DFT results

crystal	space group	case	method	result
Ti2PtAs2	P63/mmc	-	r2SCAN	states at Fermi level with spin-orbit coupling 0.34 per eV per atom
Na$_{2}$PuGeS$_{4}$	P2/m	-	r2SCAN	nearest neighbours (Pu–S) 2.66 Å; nearest neighbours (Ge–S) 2.70 Å; nearest neighbours (Na–S) 2.90 Å
Sc3FeAg	P21/m	-	r2SCAN	mean Bader basin volume (Sc) 14.2 Å³; mean Bader basin volume (Fe) 24.4 Å³; mean Bader basin volume (Ag) 35.0 Å³
Ti6In2N	I4/mmm	-	r2SCAN	bulk modulus 134 GPa
MnMoO$_{4}$ (manganese molybdate)	Cmcm	-	r2SCAN+U shifted to the HSE06 gap	onset of direct absorption at 1 per μm 3.94 eV; computed onset above band gap 0.11 eV; onset of direct absorption at 10 per μm 4.01 eV; direct absorption at 589 nm 0.00 per μm; efficiency of an ideal solar cell 0.5 μm thick by direct absorption 0.1 %
Cs$_{2}$BaNp$_{2}$O$_{7}$	I4/mmm	-	r2SCAN+U	largest spin moment within a sphere 1.74 μB; mean spin splitting in the top 1 eV of filled states 0.027 eV; mean spin splitting in the bottom 1 eV of empty states 0.019 eV; best other order less best altermagnet 0.0 meV per magnetic atom
Y8RhZn2	C2/m	-	r2SCAN	shear modulus 19.6 GPa; Young's modulus 52.4 GPa; Poisson ratio 0.34; density 5.34 g/cm³; hydrostatic bulk modulus 53.2 GPa; universal anisotropy index 3.7
CuAl$_{2}$(SeO$_{3}$)$_{4}$	P2$_{1}$/c	-	r2SCAN+rVV10 shifted to the HSE06 gap	refractive index at 589 nm (along b) 1.80; refractive index at 589 nm (along c) 1.82; refractive index at 589 nm (perpendicular to the bc plane) 1.83
EuFe2P2	I4/mmm	-	r2SCAN	largest spin moment within a sphere 6.75 μB
In2S5	C2/c	-	r2SCAN+rVV10	mean Bader charge (In) 1.33 e; mean Bader charge (S) -0.53 e
Cs$_{3}$ScSb$_{2}$Te$_{6}$	C2/m	Sb-121 Moessbauer spectrometry	r2SCAN+rVV10	isomer shift against InSb (Sb) -7.05 mm/s; quadrupole coupling (Sb) 0.35 mm/s; field gradient Vzz (Sb) -0.80 ×10²¹ V/m²; field gradient's asymmetry (Sb) 0.04
ZnNiCoF$_{6}$	P$\bar{3}$1c	-	r2SCAN+U	field gradient Vzz (Zn) 1.28 ×10²¹ V/m²; field gradient's asymmetry (Zn) 0.00; quadrupole coupling size (Zn) 3.77 MHz; highest NQR line (Zn) 1.13 MHz; field gradient Vzz (Ni) -0.152 ×10²¹ V/m²; field gradient's asymmetry (Ni) 0.00